1. tetragonal NdMnSbO in P4/nmm: r²SCAN mean spins with what they induce (Mn) 4.51 μB
2. RbAgH2Cl4 in I222: r2SCAN+rVV10 mean electron mass 0.48 m_e
3. rhombohedral AlCr2VO6 in R3: r2SCAN+U magnetisation 0.24 T
4. Sr2Al7Sn in P-4m2: r²SCAN electrons per atom (filled shells, Al 3p) 2.4, band centre from the Fermi level (filled shells, Al 3p) -3.24 eV, electrons per atom (filled shells, Sn 5s) 1.3, band centre from the Fermi level (filled shells, Sn 5s) -7.84 eV, electrons per atom (filled shells, Sn 5p) 2.8, band centre from the Fermi level (filled shells, Sn 5p) -3.81 eV
5. tetragonal MgVPt2 in P4/mmm: r²SCAN energy of formation -0.75 eV/atom
6. cubic NbCo4Rh in F-43m: r²SCAN log moment slope with log volume 0.91, hydrostatic bulk modulus 221 GPa
7. hexagonal EuRh6Si4 in P-6m2: r²SCAN field gradient Vzz (Eu) -6.53 ×10²¹ V/m², field gradient's asymmetry (Eu) 0.00, quadrupole coupling size (Eu) 142 MHz, highest NQR line (Eu) 42.7 MHz
8. rhombohedral dysprosium(III) oxide in R-3c: r²SCAN nearest neighbours (Dy–O) 2.23 Å